Simulation summary

Formula, Symmetry, System, Method, Adsorption energy of O by RPBE [eV]
Na2Co12P7, P-6, (12-31) slab, RPBE, -0.508
Fe2Co2Al, I4/mmm, "(110) slab, slab: large", RPBE, -0.325
ScTi5N4, C2/m, -, RPBE, -2.968
Lu2Fe3Al, R-3m, (0001) slab, RPBE, -1.792